Calculated properties

At the LAK on r2SCAN geometries level, an O atom (bonded to 2 In, 1 Ga and 1 Zn; to 1 In, 1 Ga and 1 Zn without the defect; 3.95 Å from the defect) at interstitial H (charge +1; as a hydroxyl; nearest metals Zn at 2.4 Å, Zn at 2.6 Å, In at 2.7 Å, Ga at 3.0 Å and In at 3.0 Å) in a-InGaZnO4 (cooling rate 270 K/ps) (remark: such values missed their lab check; a learned potential made the glass; includes a lasting rearrangement of the glass) shows a C_Q(¹⁷O) of 3.58 MHz.